| formula | symmetry | system | method | density of states within about 0.4 eV of the Fermi level [states/eV per atom] |
|---|---|---|---|---|
| Sr2Pt3AuGe4 | #115 | neutral Ge-site vacancy (site 2 of 3), calculated in a cell of 30 atoms | r2SCAN meta-GGA | 0.424 |
| TiPt6Zn | #123 | - | MS-B86bl | 0.560 |